Simulation summary

[rMS-RPBEl] HfNb₂S₈Ta, Te_S (next to 2 Nb and 1 Ta) in a sheet, substituted fraction x = 1/24 (remark: doubtful): vacuum work function = 5.28 eV
[PBEsol] Al₂NiO₄ spinel, Co_Ni, with 12.5% cobalt (remark: doubtful: the cells may differ in a second way, such as a distortion that only some of them made, so their differences needn't come from the stated change): D(E) averaged from about 0.4 eV below to about 0.4 eV above E_F = 0.429 states/eV per atom
[PBEsol] YLuCl5F (I4mm): calculated E_g = 3.84 eV
[r2SCAN+SOC] BMo (No. 141), (100) slab, slab thickness = 7.8 Å (remark: doubtful: it includes the strain energy of another functional's geometry): γ_surf = 3.81 J/m^2